Computed values

| formula | symmetry | method | remark | E_mix (ref. NiSi2 and PdSi2, both Fm-3m) [meV/atom] |
|---|---|---|---|---|
| NiPdSi4 | P4/mmm, no. 123 | HSEsol | doubtful: it includes the strain energy of another functional's geometry | 16.25 |